crystal, symmetry, case, method, remark, result
Zr₄IrPt, P4/mcc, "Ptᵢ⁰ defect, 24-atom cell", r²SCAN, "doubtful: the average over energy may be far from the value at the Fermi level itself, and can even change the other way", electronic density of states near the Fermi level (within about 0.4 eV) 0.959 states/eV per atom
Co₈Ge₅Si₃, R3, -, r²SCAN+rVV10, -, electronic density of states near the Fermi level (within about 0.4 eV) 0.509 states/eV per atom
TiTaMo4, Cmmm, "neutral Ta-on-Ti antisite, 36-atom cell", GGA-PBEsol, -, electronic density of states near the Fermi level (within about 0.4 eV) 0.589 states/eV per atom
La2Rh3Ge, R-3m, -, r²SCAN+D3(BJ), -, electronic density of states near the Fermi level (within about 0.4 eV) 0.490 states/eV per atom
Hf₃ZrCN₂, R3m, "P(N) defect (next to 6 Hf), 1 in 8", GGA-PBEsol, -, electronic density of states near the Fermi level (within about 0.4 eV) 0.467 states/eV per atom
Sc6Ru5Fe, C2/m, "Ni substituting for Ru (site 1 of 3), 1 in 10", GGA-PBEsol, -, electronic density of states near the Fermi level (within about 0.4 eV) 0.889 states/eV per atom; spin polarisation in the vicinity of the Fermi level -31.84 %; total spin magnetic moment of the cell 3.555 μ_B; largest single-site spin moment (m_max) 1.735 μ_B
V₂Rh₉Al, P4/mmm, -, HISS, -, electronic density of states near the Fermi level (within about 0.4 eV) 0.440 states/eV per atom
Ca₃Al₄Sn₂, P31m, "As(Sn) defect, 1 in 6", DFT-LDA, -, electronic density of states near the Fermi level (within about 0.4 eV) 0.351 states/eV per atom
MgSc₂Au, P4/mmm, "Mn(Mg) defect, 1 in 8", GGA-PBEsol, -, electronic density of states near the Fermi level (within about 0.4 eV) 0.737 states/eV per atom
Sr₂Ca₂MgIn₃, R3m, -, PBEsol+D3(BJ), -, electronic density of states near the Fermi level (within about 0.4 eV) 0.576 states/eV per atom
CsCl-type IrAl, -, -, optB88-vdW, -, electronic density of states near the Fermi level (within about 0.4 eV) 0.368 states/eV per atom
Ba2MgPd4In3, P-4m2, -, r²SCAN+D3(BJ), -, electronic density of states near the Fermi level (within about 0.4 eV) 0.504 states/eV per atom
Pd₁₂Sn₃Bi, P4/mmm, "Bi(Sn)⁰ defect (site 1 of 2), 32-atom cell", r²SCAN+D3(BJ)-ATM, -, electronic density of states near the Fermi level (within about 0.4 eV) 0.352 states/eV per atom
GeSi₁₂C₃, Cm, "B(C) defect (site 1 of 3), 1 in 6", HSE, -, electronic density of states near the Fermi level (within about 0.4 eV) 0.061 states/eV per atom
Hf₃Pt₂S₃Se₇, P3m1, "v(Pt)⁰ defect (next to 6 S), 45-atom cell", rev-vdW-DF2, -, electronic density of states near the Fermi level (within about 0.4 eV) 0.327 states/eV per atom
Sc2InAlC, P4/mmm, "Sn substituting for In, 1 in 6", TM, -, electronic density of states near the Fermi level (within about 0.4 eV) 0.323 states/eV per atom
Y₂PTe, R3m, -, GGA-PBEsol, -, electronic density of states near the Fermi level (within about 0.4 eV) 0.428 states/eV per atom
Y3Pt2Ni, P21/m, "neutral Pt vacancy (next to 2 Ni and 7 Y), 24-atom cell", optB88-vdW, -, electronic density of states near the Fermi level (within about 0.4 eV) 0.704 states/eV per atom
VAu₃, I4/mmm, "Ag(Au) defect (site 1 of 2), 1 in 24", GGA-PBEsol, -, electronic density of states near the Fermi level (within about 0.4 eV) 0.872 states/eV per atom; total spin magnetic moment of the cell 0.020 μ_B; largest single-site spin moment (m_max) 2.221 μ_B
Ir, -, -, TPSS, -, electronic density of states near the Fermi level (within about 0.4 eV) 0.925 states/eV per atom
La₂PdRh, Pm, -, GGA-PBEsol, -, electronic density of states near the Fermi level (within about 0.4 eV) 0.597 states/eV per atom; Hill-averaged shear modulus G_H 19.43 GPa; Young's modulus (Voigt–Reuss–Hill average) 54.02 GPa; ΔH_mix relative to LaRh (Cmcm) and LaPd (Cmcm) -12.29 meV atom⁻¹; Poisson's ratio (Hill) 0.390; polycrystalline longitudinal elastic wave velocity v_l 3.541 km s⁻¹
Y₆Si₂PTe₃, C2/m, "v(Si)⁰ defect, 36-atom cell", GGA-PBEsol, -, electronic density of states near the Fermi level (within about 0.4 eV) 0.322 states/eV per atom
Ti₂AlC MAX phase, -, "Pt(Ti) defect, 6.25% Pt", HSE, -, electronic density of states near the Fermi level (within about 0.4 eV) 0.292 states/eV per atom
Y₆CSe₅, C2/m, -, GGA-PBEsol, -, electronic density of states near the Fermi level (within about 0.4 eV) 0.398 states/eV per atom; Hill-averaged shear modulus G_H 50.55 GPa; Young's modulus (Voigt–Reuss–Hill average) 126.9 GPa; Poisson's ratio (Hill) 0.255; polycrystalline longitudinal elastic wave velocity v_l 5.095 km s⁻¹; transverse wave speed c_T in a polycrystalline solid 2.923 km s⁻¹
ScAuIn5, P4/mmm, "neutral Sc-on-In antisite (12-fold site), 28-atom cell", HSE, -, electronic density of states near the Fermi level (within about 0.4 eV) 0.385 states/eV per atom
Ni₃Au₂Zn₃, P-4m2, "Li(Au) defect (next to 4 Ni and 8 Zn), 12.5% Li", r²SCAN, "doubtful: the k-mesh, or the interpolation on it, may be too coarse", electronic density of states near the Fermi level (within about 0.4 eV) 0.537 states/eV per atom
MoSi₃C₄, Pmm2, -, HSE12s, -, electronic density of states near the Fermi level (within about 0.4 eV) 0.182 states/eV per atom
V₁₆SiC₄, C2/m, "Va(V)⁰ defect (site 2 of 6), 42-atom cell", r²SCAN, -, electronic density of states near the Fermi level (within about 0.4 eV) 0.781 states/eV per atom
TiMo₃Se₂Te₆, P3m1, "S(Te) defect (site 1 of 6), 1 in 18", rVV10, -, electronic density of states near the Fermi level (within about 0.4 eV) 0.320 states/eV per atom
Sc₄Ru₂GaSn, R-3m, "As(Sn) defect, 1 in 4", HSE, -, electronic density of states near the Fermi level (within about 0.4 eV) 0.395 states/eV per atom
Hf₄TaSe₅Te₅, P3m1, "Bi(Hf) defect (site 4 of 4), 1 in 12", rVV10, -, electronic density of states near the Fermi level (within about 0.4 eV) 0.340 states/eV per atom
SrTiSn₃, P6₃/mmc, "Nb(Ti) defect, 1 in 6", r²SCAN+SOC, -, electronic density of states near the Fermi level (within about 0.4 eV) 0.511 states/eV per atom